Calculated properties

When orthorhombic CsF7LuY (#38) is calculated with PET-MAD-S 1.6+D3(BJ) (machine-learned potential), the E_form is -4.2 eV/atom.
We ran LDA on ScZrIr2 (P4/mmm) and found that its E_form is -0.9 eV/atom.
When rhombohedral AsBr6CsLi2 (#148) is calculated with r²SCAN, the E_form is -1.4 eV/atom.
We ran GGA-PBEsol on monoclinic Ag3Ba2In (#8) and found that its E_form is -0.3 eV/atom.
We ran r²SCAN on tetragonal Br5K2MoO (#107) and found that its E_form is -1.6 eV/atom.
When orthorhombic AlGeLaZn2 (#44) is calculated with PET-MAD-S 1.6 (machine-learned potential), the E_form is -0.5 eV/atom.
When monoclinic B4FeRe3 (#6) is calculated with GGA-PBEsol, the E_form is -0.2 eV/atom.
We ran r²SCAN+D3(BJ) on triclinic S8SnTiWZr (#2) and found that its E_form is -1.1 eV/atom.
We ran optB86b-vdW on trigonal NbPt2S3Se3 (#156) and found that its E_form is -0.6 eV/atom.
When trigonal Al3NiRu2 (#164) is calculated with HSE06 (remark: doubtful: it includes the strain energy of another functional's geometry), the E_form is -0.9 eV/atom.
We ran HSE06 on tetragonal As2BaMoRu (#119) (remark: doubtful: it includes the strain energy of another functional's geometry) and found that its E_form is -0.6 eV/atom.
When rhombohedral Al4HgSSb4 (#160) is calculated with WC (remark: doubtful: it includes the strain energy of another functional's geometry), the E_form is -0.2 eV/atom.